DFT results

tungsten semicarbide (P$\bar{3}$1m), interstitial chlorine (Cl$_{\mathrm{i}}$) diffusion by r²SCAN+rVV10 on rescaled r²SCAN geometries (remark: not checked against measurements; reaching this path from the most stable site may cost more; by separate channels that join only at a higher energy) → migration energy E$_m$ within the (001) plane excluding ZPE 1.28 eV, migration energy E$_m$ within the (001) plane including r2SCAN ZPE 1.27 eV
divanadium nitride (P$\bar{3}$1m), interstitial boron (B$_{\mathrm{i}}$) diffusion by PBEsol on rescaled r²SCAN geometries (remark: not checked against measurements; the lowest interstitial has a host atom off its site, which may take a high barrier to reach; in the undisturbed crystal it would dissolve less, bind to vacancies more strongly and perhaps move faster) → migration energy E$_m$ within the (001) plane excluding ZPE 2.37 eV, migration energy E$_m$ within the (001) plane including r2SCAN ZPE 2.34 eV
zirconium diboride (P6/mmm), interstitial oxygen (O$_{\mathrm{i}}$) diffusion by r²SCAN+rVV10 on rescaled r²SCAN geometries (remark: not checked against measurements) → migration energy E$_m$ within the (001) plane excluding ZPE 1.05 eV, migration energy E$_m$ within the (001) plane including r2SCAN ZPE 1.02 eV